DFT results

tantalum cluster (n = 3) on a bare ZrN(100) substrate (most stable flat-lying geometry) was studied in r2SCAN+rVV10, where its shortest intracluster Ta–Ta distance equals 2.62 Å, its shortest distance to a surface N atom equals 2.02 Å, its overall charge state of the cluster from Bader charge analysis equals -0.06 e, its net Hirshfeld spin moment of the cluster equals 1.9 Bohr magnetons and its adhesion energy relative to the free cluster frozen in its supported geometry (positive = bound) equals 11.82 eV.
Within r2SCAN+rVV10, a supported tantalum cluster of 6 atoms on uncovered CoSi2(111) (Si-Co-Si trilayer-terminated) (lowest-energy 3D or upright configuration) (remark: the heaped form may be barely stable, or a saddle) is found to have a shortest intracluster Ta–Ta distance of 2.37 Å, a shortest distance to a surface Si atom of 2.44 Å, an overall charge state of the cluster from Bader charge analysis of 3.35 e, a net Hirshfeld spin moment of the cluster of 0.7 Bohr magnetons and an adhesion energy relative to the free cluster frozen in its supported geometry (positive = bound) of 22.50 eV.